Compound & Symmetry & Case & Method & Remark & Result \\
\hline
titanium tin platinum selenide TiSnPt2Se8 & #2 & - & TM & - & DOS within ~0.4 eV of EF 0.250 states/eV per atom \\
FeCu3O6 & Cmmm & - & HSE12s & not the ground state & DOS within ~0.4 eV of EF 0.084 states/eV per atom; spin polarization P close to the Fermi level 99.77 %; max. atomic spin moment ms 3.680 μ_B \\
potassium indium chloride KInCl3 & #148 & - & PBEsol & - & elastic stiffness c13 13.85 GPa; elastic stiffness c33 20.62 GPa; elastic stiffness c44 6.74 GPa; VRH Poisson's ratio 0.359 \\
hexagonal GaN & - & Mo dopant on a Ga site, 1 in every 18 substituted & PBEsol & - & energy of substitution 3.74 eV \\